| formula | space group | case | theory | remark | density of states within about 0.4 eV of the Fermi level [states/eV per atom] |
|---|---|---|---|---|---|
| MoCu5 | P6_322 | - | DFT-LDA | doubtful: the average over energy may be far from the value at the Fermi level itself, and can even change the other way | 0.764 |
| Cd8S2Se3Te3 | Pmm2 | - | GGA-PBE | - | 0.149 |
| ZrNb3Si2C6 | P3m1 | - | SCAN | - | 0.251 |
| Pd2TeSe3 | Pc | -4.5% biaxial strain in the (001) plane | rev-vdW-DF2 | - | 0.391 |
| ZrNbO4 | Pmmn | - | r²SCAN | doubtful | 0.504 |
| Zr2Si4C5Ge | P3m1 | - | GGA-PBEsol | - | 0.136 |
| monoclinic RhBi2 | - | - | LAK | - | 0.290 |
| Mo6PbSe4S4 | P-1 | - | r²SCAN | doubtful: the average over energy may be far from the value at the Fermi level itself, and can even change the other way | 0.445 |